{"compound": "tetragonal TiMn2Rh", "space_group": "P4mm", "method": "r²SCAN", "volume [Å³/atom]": 14.7}
{"compound": "Fe5AlB2", "space_group": "I4/mcm", "method": "r²SCAN", "shear modulus [GPa]": 109, "Young's modulus [GPa]": 270}
{"compound": "orthorhombic CuTiSbS4", "space_group": "Pmn21", "method": "r2SCAN+rVV10", "density [g/cm³]": 4.29, "energy above competing phases [meV/atom]": 24, "cohesive energy [eV/atom]": 4.27}
{"compound": "hexagonal hafnium nitride", "space_group": "P63/mmc", "system": "(20-21)-oriented surface", "method": "r²SCAN", "work function [eV]": 3.97, "observed": "HfN (Fm-3m): work function = 3.7 eV"}